Calculated properties

* AlPO4 (0001)/Fe2O3 (0001) junction: r2SCAN+rVV10 with HSE06 band edges valence band lineup (AlPO4 measured from Fe2O3) -1.70 eV, conduction band lineup (AlPO4 measured from Fe2O3) 2.70 eV
* Fm-3m SrF2(110) on I-42d MgSiAs2(101): r2SCAN+rVV10 work per unit area to separate the interface into two free surfaces 0.817 J m⁻², d_min (film–substrate) 1.88 Å, interface dipole potential step ΔV -1.59 eV
* film of TiSi2 on SiGe (001): DFT (r2SCAN) interfacial energy γ 1.57 J m⁻²
* film of a-Si0.6Ge0.4O2 on GaN: r2SCAN with hybrid band edges (remark: a learned potential made the glass) valence band offset (barrier for holes from GaN into Si0.6Ge0.4O2) 2.89 eV
* TiS2/SnSe2 monolayer junction: r2SCAN+rVV10 with HSE06 band edges (remark: this method failed a lab check: a barrier's change between two contacts, against spectra) Φ_Bn 0.743 eV, Φ_Bp 0.692 eV
* LaRu2 (100)/LiBr (100) interface: r2SCAN+rVV10 (remark: this method failed a lab check: work of separation) work per unit area to separate the interface into two free surfaces 0.574 J m⁻²
* LiCl (100)/CuBSe2 (101) interface, lattice match 2: r2SCAN+rVV10 work per unit area to separate the interface into two free surfaces 0.259 J m⁻², d_min (film–substrate) 2.33 Å, interface dipole potential step ΔV -1.08 eV
* α-W (110)/Mo (110) interface: r2SCAN+rVV10 work per unit area to separate the interface into two free surfaces 7.23 J m⁻², d_min (film–substrate) 2.73 Å, work function of W minus that of Mo 0.300 eV
* FeS2 (100)/BaTe (100) interface: r2SCAN+rVV10 work per unit area to separate the interface into two free surfaces 0.475 J m⁻², d_min (film–substrate) 3.14 Å, interface dipole potential step ΔV 0.738 eV
* Zn2Mn3Cr3VSbS8 (P31m): DFT (r2SCAN) (remark: the magnetic order is undecided) largest atomic magnetic moment 4.25 μ_B, saturation magnetic polarisation J_s 0.00 T, unsigned degree of spin polarisation at E_F 0.00 %, energy of the lowest non-ferromagnetic order relative to the ferromagnetic state -30.5 meV per magnetic atom
* CsAuCl3 (112)/CaPtO3 (110) junction: r2SCAN+rVV10 with HSE06 band edges valence band lineup (CsAuCl3 measured from CaPtO3) 0.238 eV, conduction band lineup (CsAuCl3 measured from CaPtO3) -2.03 eV
* Cmcm YGe(010) on Pnnm CaBr2(010): r2SCAN+rVV10 (remark: this method failed a lab check: work of separation) work per unit area to separate the interface into two free surfaces 0.745 J m⁻²